Compound & Symmetry & System & Theory & Remark & Result \\
\hline
CuPd5Cd2 & I4/mmm & - & PBEsol & - & mean atomic volume 15 Å3/atom \\
AuAg & P2$_{1}$/m & - & WC & - & mean atomic volume 17 Å3/atom \\
CdHg$_{4}$Se$_{3}$STe & C222$_{1}$ & - & r2SCAN & - & enthalpy of formation -0.3 eV per atom \\
Ca$_{4}$Mn$_{3}$Zn & Pmm2 & at 1.5 gigapascals & PBEsol & - & net spin moment 1.3 Bohr magnetons per atom \\
N & P-1 & - & vdW-DF-cx & - & average electron effective mass 1.44 m_e \\
SnWO5 & C2 & - & r2SCAN & - & computed smallest valence-to-conduction band gap at the same k-point 2.830 eV \\
TiMoReS6 & P3m1 & on the lattice of TiMoReSe6 & rVV10 & doubtful & D(E) averaged from about 0.2 eV below to about 0.2 eV above E$_{F}$ 0.496 states/eV per atom; electron spin polarization in an energy window around E$_{F}$ 15.90 %; maximum site-projected spin moment 0.087 Bohr magnetons \\
TaTi$_{3}$C$_{2}$Ge$_{2}$ & Pmm2 & - & r2SCAN & - & enthalpy of formation -0.4 eV per atom \\
MgZrN$_{2}$ & I4$_{1}$/amd & - & LDA & - & average electron effective mass 0.24 m_e \\
CoAg$_{4}$Cu$_{5}$ & P3m1 & - & LDA & - & D(E) averaged from about 0.2 eV below to about 0.2 eV above E$_{F}$ 0.491 states/eV per atom; electron spin polarization in an energy window around E$_{F}$ -35.30 %; maximum site-projected spin moment 1.597 Bohr magnetons \\
Ti$_{5}$Pb$_{3}$ & Cmmm & - & PBEsol & - & crystallographic density D$_{x}$ 9.427 g/cm3; mean nearest-neighbour distance 2.827 angstrom; unit cell dimension a 6.841 angstrom; unit-cell parameter b 9.410 angstrom; unit cell dimension c 4.712 angstrom; mean Pb-site bond distance (CN = 12) 3.056 angstrom \\
carbon dioxide phase III & - & at 1 gigapascals & HISS & - & average electron effective mass 0.71 m_e \\